DFT results

Compound; Space group; Case; Theory; Remark; Result
YMn₂GeSi; I4mm, tetragonal; -; HSE12s; -; calculated energy band gap 0.00 eV
MoBr₆; P3̄1m, trigonal; -; DFT (LDA); without LO-TO splitting; highest-frequency Γ mode without LO–TO splitting 233 cm⁻¹
Ba₂NiN₂; Fmmm, orthorhombic; -; r2SCAN+rVV10; -; average volume per atom 21.2 Å^3/atom
CsKBr2; R-3m; -; DFT-PBEsol; -; formation enthalpy -1.87 eV atom⁻¹
MgCdSe₂; I4̄2d, tetragonal; -; DFT-r2SCAN; -; average volume per atom 27.5 Å^3/atom
δ-Pd2Al3; P-3m1; at 3 GPa; DFT-HSE06; -; average DOS within approximately ±0.2 eV of the Fermi level 0.202 states/eV per atom
TiPtNi₂; P4/mmm, tetragonal; -; DFT-HSE06; -; formation enthalpy -0.66 eV atom⁻¹
Li₃SbSe₂Te₂; Cmm2, orthorhombic; -; HISS; -; Debye temperature (elastic) 117.2 K
Pb₂AlTaO₆; Pmm2, orthorhombic; -; HISS; -; average volume per atom 12.1 Å^3/atom
As2Se3; C2/m; -1.5% uniaxial strain along [010]; r2SCAN+D3(BJ); -; "distance from As to its farthest first-shell neighbor 2.852 Å; average Poisson strain 0.588 %"
Mg₄ZnSSeTe₃; Cm, monoclinic; -; DFT-PBEsol; -; lowest zone-center optical phonon frequency (negative if imaginary) 42.11 cm⁻¹
Pt₂InF₈; C2/m, monoclinic; +1% isotropic strain within the (010) plane; HISS; -; average DOS within approximately ±0.4 eV of the Fermi level 0.165 states/eV per atom
Fe2GaV; Fm-3m; -0.75% biaxial strain in the (001) plane; WC; -; average DOS within approximately ±0.2 eV of the Fermi level 0.145 states/eV per atom
MgHgCdS₃; Imm2, orthorhombic; -; DFT (LDA); doubtful; "orientationally averaged electronic relative permittivity ε_r,∞ 6.803; orientationally averaged refractive index in the long-wavelength limit 2.608"
Li₂CuNi₅; I4/mmm, tetragonal; -; DFT-PBEsol; -; "excess enthalpy over a mechanical mixture of Pm3̄m LiCu₃ and Pm3̄m LiNi₃ 11.95 meV atom⁻¹; Poisson's ratio ν_H in the Hill approximation 0.322; polycrystalline longitudinal elastic wave velocity v_l 5.480 km s⁻¹; transverse elastic wave velocity in the polycrystal 2.808 km s⁻¹; Debye temperature (elastic) 427.7 K"
TiSi3C4; Cm; -; MACE-MPA-0 (machine-learned potential); -; average volume per atom 11.3 Å^3/atom